crystal  system  functional  remark  Bader charge on the attacked Si atom [e]  Bader charge on the leaving H atom [e]
amorphous SiC:H dielectric whose H atomic fraction is 42% (represented by Si40C44H60)  reaction Si-H + HBr → Si-Br + H2 of one molecule with one Si-H bond, at one 1.49 Å bond picked as typical, with the attacked Si bonded to 2 H and 2 C, and the leaving H to 1 Si, before the molecule comes  r2SCAN+rVV10  the glass is a bond-switching model  2.69  -0.68